* MgCdTe₂(110) surface (Pmn2₁, orthorhombic), 11.9 Å thin film: optB88-vdW ionization energy 5.7 eV
* MgGa₂Te₄(101) surface (I-42m, tetragonal), 21.4 Å thin film: HISS computed band gap 1.8 eV
* L12 Mn₃Sb(111) surface (Pm-3m, cubic), 4.3 Å thin film: DFT-HSE06 work function 3.9 eV
* AgCuIn₂Se₂Te₂ (C2, monoclinic): SG4 (remark: doubtful: the k-points may have missed a band edge, or a crossing of bands) computed gap between filled and empty levels 0.061 eV
* Mn₂CrCGe (I4/mcm, tetragonal): DFT-PBEsol (remark: doubtful; without LO-TO splitting) highest zone-center phonon frequency 739 cm-1
* Ta₂W₃(10-11) surface (R-3m, rhombohedral), 15.0 Å thin film: DFT-PBEsol work function 3.7 eV
* indium bismuthide (P4/nmm, tetragonal), point defect Ge(In), 1 out of 16: DFT (LDA) (remark: doubtful: it includes the strain energy of another functional's geometry) substitution energy 0.5 eV
* SrCa₂YPt (P4/mmm, tetragonal), point defect V(Y)×, 30 atoms per supercell: DFT-PBEsol density of states within about 0.4 eV of the Fermi level 0.873 states/eV per atom
* LiLa₂O₃H (Immm, orthorhombic): DFT-HSE06 volume 12 Å³/atom
* Ca₂YZn₃(110) surface (P4/mmm, tetragonal), 7.6 Å thin film: DFT-HSE06 computed band gap 0.0 eV
* Ir5In3 (Cmmm), Zn substituting for In (next to 2 In and 10 Ir), 16.7% Zn: HISS density of states within about 0.4 eV of the Fermi level 0.436 states/eV per atom
* Rh₅AgIn₄(101) surface (P4/mmm, tetragonal), 9.4 Å thin film: r2SCAN+D3(BJ)-ATM work function 3.9 eV